At the DFT (r2SCAN) level, tetragonal CaSc$_2$Pd$_9$ (P4/mmm, No. 123) shows a Sc quadrupolar coupling magnitude of 0.471 MHz and a highest-frequency Sc NQR line of 0.101 MHz. According to r²SCAN+rVV10, cubic Fr$_2$Pb$_2$S$_3$ (I2$_1$3, No. 199) has a S quadrupolar coupling magnitude of 21.1 MHz and a highest-frequency S NQR line of 10.6 MHz. At the r²SCAN+rVV10 level, monoclinic CsNaZnTe$_2$ (C2/c, No. 15) shows a Na quadrupolar coupling magnitude of 1.88 MHz, a highest-frequency Na NQR line of 0.943 MHz, a Zn-site V$_{zz}$ of -1.33 ×10²¹ V/m², a Zn quadrupolar asymmetry parameter η$_Q$ of 0.59, a Zn quadrupolar coupling magnitude of 3.92 MHz and a highest-frequency Zn NQR line of 1.11 MHz. At the DFT (r2SCAN) level, CrB (Pnma) shows a B quadrupolar coupling magnitude of 0.121 MHz and a highest-frequency B NQR line of 0.064 MHz. At the r²SCAN+rVV10 level, BaGeTe3 (C2/m) shows a Ge quadrupolar coupling magnitude of 19.4 MHz and a highest-frequency Ge NQR line of 2.99 MHz. At the r²SCAN+rVV10 level, monoclinic C$_{12}$H$_{18}$ClNO$_2$ (P2$_1$, No. 4) shows a Cl quadrupolar coupling magnitude of 6.04 MHz and a highest-frequency Cl NQR line of 3.17 MHz. According to DFT (r2SCAN), ScHfZnAl (P4mm) has a Hf quadrupolar coupling magnitude of 536 MHz, a highest-frequency Hf NQR line of 115 MHz, a Zn-site V$_{zz}$ of 1.92 ×10²¹ V/m², a Zn quadrupolar asymmetry parameter η$_Q$ of 0.00, a Zn quadrupolar coupling magnitude of 5.66 MHz and a highest-frequency Zn NQR line of 1.70 MHz. According to DFT (r2SCAN), tetragonal BaTi$_2$P$_2$O (P4/mmm, No. 123) has a Ti quadrupolar coupling magnitude of 42.0 MHz, a highest-frequency Ti NQR line of 9.00 MHz, a P-site V$_{zz}$ of -1.01 ×10²¹ V/m², a P quadrupolar asymmetry parameter η$_Q$ of 0.00, an O-site V$_{zz}$ of -0.28 ×10²¹ V/m² and an O quadrupolar asymmetry parameter η$_Q$ of 0.33. At the r²SCAN+rVV10 level, monoclinic LiInAlBr$_5$ (C2/c, No. 15) shows an In quadrupolar coupling magnitude of 160 MHz, a highest-frequency In NQR line of 26.4 MHz, an Al-site V$_{zz}$ of -0.78 ×10²¹ V/m², an Al quadrupolar asymmetry parameter η$_Q$ of 0.41, an Al quadrupolar coupling magnitude of 2.77 MHz and a highest-frequency Al NQR line of 0.806 MHz. At the r²SCAN+rVV10 level, triclinic CsKSnTeSe$_2$ (P-1, No. 2) shows a K quadrupolar coupling magnitude of 0.968 MHz, a highest-frequency K NQR line of 0.504 MHz, a Sn-site V$_{zz}$ of 12.9 ×10²¹ V/m², a Sn quadrupolar asymmetry parameter η$_Q$ of 0.82, a Te-site V$_{zz}$ of -48.6 ×10²¹ V/m² and a Te quadrupolar asymmetry parameter η$_Q$ of 0.51. According to r²SCAN+rVV10, rhombohedral scandium bromide (R-3, No. 148) has a Br quadrupolar coupling magnitude of 95.0 MHz and a highest-frequency Br NQR line of 47.8 MHz. At the DFT (r2SCAN) level, CaMgSn (P-62m) shows a Mg quadrupolar coupling magnitude of 2.83 MHz and a highest-frequency Mg NQR line of 0.782 MHz.